Calculated properties

Q: What does DFT-r2SCAN give for the (21-32) surface of Hf5Al3N [P63/mcm]?
A: The WF is 3.63 eV.

Q: What does DFT-r2SCAN give for the YReB₂ (101) surface [Pnma, orthorhombic]?
A: The WF is 2.79 eV.

Q: What does r²SCAN+D4 give for the W₆Mo (10-17) surface [R-3m, rhombohedral]?
A: The WF is 4.80 eV.

Task: estimate the r²SCAN+D4 result for the Pt₂Al₃O₆H (0001) surface [P-3m1, trigonal].
Answer: WF 2.60 eV

Q: What does DFT-r2SCAN give for the MgRhIn₂ (311) surface [Fm-3m, cubic]?
A: The WF is 4.01 eV.

Task: estimate the DFT-r2SCAN result for the (103) surface of Ru4AlGe3 [P4/mmm].
Answer: WF 4.59 eV

Q: What does DFT-r2SCAN give for the (0001) surface of LuGa3 [P63/mmc]?
A: The WF is 4.29 eV.

Q: What does DFT-r2SCAN give for the SrLa₄Pb₂GeBi (001) surface [C2/m, monoclinic]?
A: The WF is 2.81 eV.

Q: What does DFT-r2SCAN give for the WNiB₂ (101) surface [Pnma, orthorhombic] (nonmagnetic calculation)?
A: The WF is 4.60 eV.

Q: What does DFT-PBEsol give for the CaInSn (10-14) surface [P6₃/mmc, hexagonal]?
A: The WF is 4.01 eV.

Task: estimate the DFT-PBEsol result for the CaGe₂ (112) surface [I4₁/amd, tetragonal].
Answer: WF 3.92 eV

Task: estimate the DFT-r2SCAN result for the Ti₄C₃S (0001) surface [P6₃/mmc, hexagonal].
Answer: WF 5.20 eV